DFT results

At the r2SCAN ΔSCF on r2SCAN+rVV10 geometries level, an F atom (bonded to C) of intact adsorbed CH2F2 on clean α-Al2O3(0001) surface (surface coverage 0.73 nm⁻²) (remark: not checked against measurements) shows a chemical shift ΔE_b of the fluorine 1s binding energy relative to fluorine bonded to carbon in CH2F2 vapour of 0.21 eV, an initial-state contribution to the fluorine 1s chemical shift from fluorine bonded to carbon in CH2F2 vapour of 1.18 eV and a final-state effect on the F 1s core-electron binding energy shift from F bonded to C in gaseous CH2F2 of -0.97 eV.
At the PBEsol ΔSCF on r2SCAN+rVV10 geometries level, an F atom (bonded to N; one of 3 alike) of intact adsorbed NF3 on hydroxylated monoclinic HfO2(001), with 7.6 bridging OH per nm² (coverage 0.95 per nm²) (remark: not checked against measurements; at best metastable, as a reacted form is lower; less sure, as electrons probably drifted into a level that the hole pulls down) shows a chemical shift ΔE_b of the fluorine 1s binding energy relative to fluorine bonded to nitrogen in NF3 vapour of -1.26 eV.
According to PBEsol ΔSCF on r2SCAN+rVV10 geometries, an F atom (bonded to C; F-C 1.35 Å; one of 2 alike) of intact adsorbed hexafluorobutadiene on bare Ru(0001) slab (surface coverage 0.99 nm⁻²) (remark: not checked against measurements) has an E_B(F 1s) plus adsorbate-free surface work function, minus E_B of F bonded to C in gaseous C4F6 (F–C 1.31 Å) of -3.59 eV.
According to r2SCAN ΔSCF on r2SCAN+rVV10 geometries, an F atom (bonded to B; one of 2 alike) of intact adsorbed BF3 on pristine GaN (10-10) facet (surface coverage 1.01 nm⁻²) (remark: not checked against measurements; partly dissociated, with a bond stretched by over 18%) has a chemical shift ΔE_b of the fluorine 1s binding energy relative to fluorine bonded to boron in BF3 vapour of -4.33 eV, an initial-state contribution to the fluorine 1s chemical shift from fluorine bonded to boron in BF3 vapour of -2.30 eV and a final-state effect on the F 1s core-electron binding energy shift from F bonded to B in gaseous BF3 of -2.03 eV.
At the r2SCAN ΔSCF on r2SCAN+rVV10 geometries level, an F atom (in C5H2F6O2; bonded to C; one of 6 alike) of reacted hexafluoroacetylacetone (enol) (inserted into a surface Si-Si bond) on OH- and H-passivated Si(100)-2×1 (one of each per dimer, OH lining one side of the row and H the other) (surface coverage 0.85 nm⁻²) (remark: not checked against measurements; the surface is metastable, as it has a lower form; other products may be lower) shows a core-level F 1s binding-energy shift relative to F bonded to C in gaseous Hhfac, a mean over 6 such atoms of -2.25 eV, an initial-state part of the F 1s shift (relative to F bonded to C in gaseous Hhfac, a mean over 6 such atoms) of -0.83 eV and a final-state (screening) part of the F 1s shift (relative to F bonded to C in gaseous Hhfac, a mean over 6 such atoms) of -1.42 eV.
According to HSE06 ΔSCF on r2SCAN+rVV10 geometries, an F atom (bonded to Mo; one of 3 alike) of intact adsorbed MoF6 on pristine hexagonal La2O3(0001) (surface coverage 0.83 nm⁻²) (remark: not checked against measurements; partly dissociated, with a bond stretched by over 18%; at best metastable, as a reacted form is lower; a bond of the surface opens; a little less sure, as it converged slowly) has a chemical shift ΔE_b of the fluorine 1s binding energy relative to fluorine bonded to molybdenum in MoF6 vapour of -3.67 eV.